First-principles data

We ran HISS on In3AlN4 (P3m1) and found that its computed widest gap near the Fermi level is 1.565 eV and its computed gap between filled and empty levels is 1.565 eV.

When S_O (site 1 of 4) in HfVO4 (C2/m) (on 1 of 24 sublattice sites) is calculated with HSE12, the computed widest gap near the Fermi level is 3.595 eV, the computed gap between filled and empty levels is 3.595 eV, the net spin moment of the cell is 6 μB and the largest spin moment on one atom is 0.802 μB.